Within PBEsol on HSE06 geometries, a K_i center in α-quartz SiO2 (P3221) (charge 0, spin 1/2, about C1 symmetry, nucleus: K with 7 O at 2.40 to 2.76 Å, part of the defect, 2.93 Å from the atom with the most spin) (remark: this charge is never the stable one; the isotropic part lacks core polarization) is found to have a ³⁹K isotropic hyperfine parameter a of 4.41 MHz and an anisotropic ³⁹K hyperfine constant b (A∥ = a + 2b) of 0.12 MHz.